First-principles data

At the r2SCAN level, theta-TaN (NM calculation) shows an elastic shear modulus of 258 GPa and an E-modulus of 625 GPa. Experiment gives TaN (ε, P-62m) a Young's modulus of 575.65 GPa (293 K). According to PBEsol, Hf2Ni9Ge (space group P4/mmm) has an elastic shear modulus of 99 GPa and an E-modulus of 255 GPa. At the r²SCAN+rVV10 level, Li(CF4)2(PF6) (space group P-1) shows an elastic shear modulus of 7 GPa and an E-modulus of 17 GPa. At the PBEsol level, BaNiN (space group Pnma) shows an elastic shear modulus of 24 GPa and an E-modulus of 64 GPa. According to r²SCAN+rVV10, monoclinic InSe (space group C2/m) has an elastic shear modulus of 18 GPa and an E-modulus of 46 GPa. According to r2SCAN, Zr2NiAs2 (space group P63/mmc) has an elastic shear modulus of 73 GPa and an E-modulus of 189 GPa. According to r2SCAN, Fe3Rh4Sn (space group Im-3m) has an elastic shear modulus of 62 GPa and an E-modulus of 169 GPa. According to r2SCAN, BeMnF₆ (space group P2₁/c) has an elastic shear modulus of 20 GPa and an E-modulus of 44 GPa. According to r2SCAN, K₂NaCr₃H₁₂ (space group C2/c) has an elastic shear modulus of 23 GPa and an E-modulus of 55 GPa. According to PBEsol, RhB (space group P6₃/mmc) has an elastic shear modulus of 116 GPa and an E-modulus of 309 GPa. At the r2SCAN level, Ga₂Si₂O₇ (space group P1̄) shows an elastic shear modulus of 72.3 GPa and an E-modulus of 185 GPa. At the r²SCAN+rVV10 level, AgIn₂AsTe₂ (space group I4̄m2) shows an elastic shear modulus of 17 GPa and an E-modulus of 45 GPa. According to r2SCAN, Gd₃YHf₃O₁₁ (space group P1) has an elastic shear modulus of 69 GPa and an E-modulus of 180 GPa. At the PBEsol level, PbZr2O2 (space group I4/mmm) shows an elastic shear modulus of 42 GPa and an E-modulus of 115 GPa. According to r2SCAN, MgZr(BO₃)₂ (space group P312) has an elastic shear modulus of 73 GPa and an E-modulus of 188 GPa. According to r²SCAN+rVV10, Mn(SCN)₂ (space group C2/m) has an elastic shear modulus of 11 GPa and an E-modulus of 29 GPa.